First-principles data

As measured, PtP2 (Pa-3) has a density of 9.25 g/cm³ (pyrite type, 298 K) and a = 5.694 Å (C2, powder, X-ray diffraction). We ran GGA-PBEsol on pyrite PtP2 and found that its mass per unit volume is 9.248 g/cm³, its average distance from each atom to its closest neighbor is 2.254 Å, its a is 5.694 Å and its average distance from the P site to its 4 nearest neighbors is 2.338 Å.
We ran HSE06 on the Ta-W-Rh compound Ta2WRh [Fm-3m] (remark: without LO-TO splitting) and found that its highest Γ-point phonon frequency is 198 cm-1.
When α-oxygen (O) (3 GPa) is calculated with rVV10 (remark: without LO-TO splitting), the highest Γ-point phonon frequency is 1502 cm-1.
When Ba2FeSbO6 [Fm-3m] is calculated with GGA-PBEsol (remark: not the ground state), the total magnetic moment per atom is 0.5 μB per atom.
We ran vdW-DF3-opt1 on the Cu-Ag compound CuAg [P-6m2] (cell parameters taken from PtAg) and found that its near-Fermi-level density of states (DOS, window half-width ≈ 0.2 eV) is 0.314 states/eV per atom and its average band velocity magnitude at EF is 11.60 10⁵ m/s.
We ran GGA-PBEsol on AgIn2Ga3S4Se4 [P2] and found that its G_Hill is 17.43 GPa, its polycrystalline Young's modulus (Hill) is 45.17 GPa, its highest Gamma-point phonon wavenumber of the calculated cell is 330.3 cm-1, its formation energy referenced to the P-42m phases of AgIn5S4Se4 and AgGa5S4Se4 is 8.090 meV per atom, its Poisson's ratio (Voigt–Reuss–Hill average) is 0.296 and its longitudinal sound speed in the polycrystalline material is 3.508 km/s.
We ran HSE06 on SrAgZnSi2 [I-4m2] and found that its near-Fermi-level density of states (DOS, window half-width ≈ 0.2 eV) is 0.177 states/eV per atom, its G_Hill is 52.53 GPa, its polycrystalline Young's modulus (Hill) is 126.4 GPa, its elastic stiffness coefficient c11 is 134.8 GPa, its elastic stiffness coefficient c12 is 30.29 GPa and its elastic stiffness coefficient c13 is 41.49 GPa.
We ran PET-MAD-S 1.6 (machine-learned potential) on AgCuAl4 [P4/mcc] and found that its elastic stiffness coefficient c44 is 1.18 GPa and its Poisson's ratio (Voigt–Reuss–Hill average) is 0.439.
We ran r²SCAN on the Y-Ir-In compound Y2Ir2In [Immm] (+1.5% isotropic strain within the (100) plane) and found that its volume is 22 Å^3/atom.
We ran GGA-PBEsol on Na2TaNbO6 [Imm2] and found that its volume is 12 Å^3/atom.
When the Hf-Ga compound Hf2Ga [I4/mcm] is calculated with r²SCAN, the near-Fermi-level density of states (DOS, window half-width ≈ 0.2 eV) is 0.861 states/eV per atom, the directionally averaged bare plasma frequency is 4.185 eV, the basal-plane Drude plasma energy ħω_p is 3.432 eV, the ħω_p,c is 5.384 eV, the direction-averaged resistivity scaling figure of merit (ρ0λ) is 11.87 10⁻¹⁶ Ω m² and the basal-plane resistivity scaling figure of merit (ρ0λ) is 15.25 10⁻¹⁶ Ω m².
When Pt4S5Se3 [Pm] is calculated with r2SCAN+D3(BJ)-ATM+SOC, the calculated minimum direct band gap is 0.745 eV.